Simulation summary

r²SCAN+U+rVV10 gives Na₂CaMnBr₆ [R3] a net magnetic moment of 0.00 μB/atom.
r²SCAN+U gives BiFe6O2(PO4)6 [Pm] a net magnetic moment of 0.00 μB/atom.